Computed values

Q: What does r2SCAN give for the (112) surface of Pd2CuSn [P4/mmm]?
A: The surface energy σ is 1.22 J m⁻².